Computed values

Crystal; Symmetry; Functional; ΔEf [eV per atom]
LuScFe8B2; P6/mmm; r²SCAN; -0.2